DFT results

Task: estimate the DFT (r2SCAN) result for O1 Sc2 Sn2 Sr2 (space group I4/mmm).
Answer: K0 56 GPa

Q: What does DFT (r2SCAN) give for P5 Y6 (space group C2/m)?
A: The modulus of elasticity in shear is 55 GPa and the elastic modulus (E) is 134 GPa.

Task: estimate the hybrid DFT (HSE06) result for strontium hexahydroxozincate (space group P21/c).
Answer: calculated Eg 5.5 eV

Task: estimate the hybrid DFT (HSE06) result for S2 Te1 Zn3 (space group Cc).
Answer: total magnetic moment per atom 0.0 Bohr magnetons per atom